DFT results

1. MgCdCu2O4 (R3m): SevenNet-l3i5 (machine-learned potential) lowest optical phonon at the zone centre (negative if imaginary) 33.98 cm⁻¹
2. C5P4 (R3c), under 1 GPa pressure: rVV10 lowest optical phonon at the zone centre (negative if imaginary) 40.05 cm⁻¹
3. 2H-tungsten(IV) telluride, (0001) plane strained biaxially by +2.4%, remaining dimensions unchanged: r²SCAN+rVV10 lowest optical phonon at the zone centre (negative if imaginary) 19.42 cm⁻¹
4. beryllium selenide (BeSe) (P4/nmm), [100] axis strained uniaxially by -0.5%: GFN1-xTB (tight binding) lowest optical phonon at the zone centre (negative if imaginary) 102.7 cm⁻¹